[HSE] InCs3Br4 in I4/mmm, #139: GH = 5.44 GPa, E_Hill = 14.18 GPa, C11 = 26.55 GPa, C12 = 4.50 GPa, C13 = 4.86 GPa, C33 = 27.10 GPa
[PET-OMat-S (machine-learned potential)] MoVZrGe2 in Pmc21, #26: GH = 77.67 GPa, E_Hill = 199.4 GPa, highest Γ-point phonon frequency of the simulation cell = 293.6 cm⁻¹, mixing enthalpy with respect to P4/mbm V2MoGe2 and P4/mbm Zr2MoGe2 = 45.34 meV/atom, Poisson's ratio (Voigt–Reuss–Hill average) = 0.284, speed of sound (longitudinal, polycrystalline) = 5.763 km s⁻¹
[vdW-DF2] Ti3Fe2Ru4Si3 in Imm2: GH = 106.4 GPa, E_Hill = 271.3 GPa, highest Γ-point phonon frequency of the simulation cell = 339.6 cm⁻¹, mixing enthalpy with respect to Fm-3m TiFe2Si and Fm-3m TiRu2Si = 29.52 meV/atom, Poisson's ratio (Voigt–Reuss–Hill average) = 0.274, speed of sound (longitudinal, polycrystalline) = 6.737 km s⁻¹
[MACE-MPA-0 (machine-learned potential)] CdZnPd2PtNiSc2 in I212121, #24: GH = 39.59 GPa, E_Hill = 107.0 GPa, highest Γ-point phonon frequency of the simulation cell = 236.1 cm⁻¹, mixing enthalpy with respect to P-4m2 Sc2Pt2Pd2ZnCd and P-4m2 Sc2Ni2Pd2ZnCd = 4.227 meV/atom, Poisson's ratio (Voigt–Reuss–Hill average) = 0.352, speed of sound (longitudinal, polycrystalline) = 4.315 km s⁻¹
[PET-MAD-S 1.6+D3(BJ) (machine-learned potential)] ScPoBr in Pmmn, #59: GH = 11.19 GPa, E_Hill = 28.91 GPa, Poisson's ratio (Voigt–Reuss–Hill average) = 0.292
[PET-OMat-S (machine-learned potential)] PbCs2Cl2Br2 in I4/mmm, #139: GH = 6.61 GPa, E_Hill = 17.21 GPa, C11 = 35.28 GPa, C12 = 5.70 GPa, C13 = 5.60 GPa, C33 = 26.66 GPa
[r²SCAN] Bi2LiK2Rb3 in R-3m, #166: GH = 5.46 GPa, E_Hill = 14.20 GPa, C11 = 25.78 GPa, C12 = 8.67 GPa, C13 = 2.07 GPa, C33 = 29.15 GPa
[GGA-PBEsol] Al4InN2P3 in R3m, #160: GH = 45.21 GPa, E_Hill = 118.3 GPa, C11 = 163.8 GPa, C12 = 71.54 GPa, C13 = 59.24 GPa, C33 = 221.9 GPa
[GGA-PBEsol] BiSnCs in P63mc, #186: GH = 11.87 GPa, E_Hill = 30.02 GPa, C11 = 37.02 GPa, C12 = 16.55 GPa, C13 = 13.00 GPa, C33 = 32.99 GPa
[PET-OMat-S (machine-learned potential)] In3Au4Sb in Cm, #8: GH = 16.82 GPa, E_Hill = 46.55 GPa, highest Γ-point phonon frequency of the simulation cell = 135.4 cm⁻¹, Poisson's ratio (Voigt–Reuss–Hill average) = 0.384, speed of sound (longitudinal, polycrystalline) = 2.781 km s⁻¹, transverse wave speed cT in a polycrystalline solid = 1.208 km s⁻¹
[MACE-MPA-0 (machine-learned potential)] ThNp3O4Se4 in I4mm: GH = 45.76 GPa, E_Hill = 118.3 GPa, highest Γ-point phonon frequency of the simulation cell = 478.4 cm⁻¹, mixing enthalpy with respect to P4/nmm NpOSe and P4/nmm ThOSe = 27.15 meV/atom, Poisson's ratio (Voigt–Reuss–Hill average) = 0.293, speed of sound (longitudinal, polycrystalline) = 3.930 km s⁻¹
[MACE-MPA-0 (machine-learned potential)] Rh4Ir5 in Immm, #71: GH = 192.6 GPa, E_Hill = 492.9 GPa, Poisson's ratio (Voigt–Reuss–Hill average) = 0.280, speed of sound (longitudinal, polycrystalline) = 5.952 km s⁻¹, transverse wave speed cT in a polycrystalline solid = 3.292 km s⁻¹, Debye temperature ΘD from the average sound velocity = 450.4 K